HSE run on hexagonal BN, complex of B-site Al and B-site Si, at the measured lattice, charge 0, spin 1/2, about C1 symmetry, nucleus: N with 3 B at 1.44 to 1.45 Å, 3.12 Å from the atom with the most spin finished: ¹⁴N HFC principal value Aii (lowest in magnitude) = 9.11 MHz, intermediate-magnitude principal value of the ¹⁴N hyperfine tensor = 9.16 MHz, largest-magnitude principal component of the nitrogen-14 hyperfine interaction = 16.4 MHz, core spin-polarisation contribution to the ¹⁴N Fermi contact term = -2.04 MHz